decomposition of surface-bound RhO(CH$_{2}$CHCH$_{2}$) to surface-bound Rh(CH$_{2}$CHCH$_{2}$) and oxygen adatom on Rh(100) by optB88-vdW//rev-vdW-DF2 (remark: the same calculation in rev-vdW-DF2 missed its lab check) => E$_{a}$ from the adsorbed reactant 0.18 eV
monoclinic HfO$_{2}$ in P2$_{1}$/c, calcium-vacancy pair (Ca$_{Hf}$–V$_{O}$), O site in a shell of 3 Hf, mean radius 2.08 Å, charge states +1 and 0 with net moments of 1 μB and 0 μB respectively by HISS + one-dimensional multiphonon theory with HSE06 coupling (remark: one charge is never the lowest (negative U); the host also self-traps holes; from an extrapolated curve; near or past the s-wave limit, so it only shows fast capture; such values missed their lab check badly, and real capture can be far faster) => direct non-radiative multiphonon capture cross-section for holes at 300 K, defect initially in charge state 0 3.1e-14 cm²